Computed values

We ran DFT (PBEsol) on Li2BaSe2 [P-3m1] (remark: doubtful: two programs disagree under PBEsol) and found that its c-axis lattice thermal conductivity at room temperature is 4.954 W m-1 K-1.

When Sc3CuO6 [P-1] (ε_biax = -1.5% in the (010) plane) is calculated with mTASK, the calculated bandgap is 1.44 eV.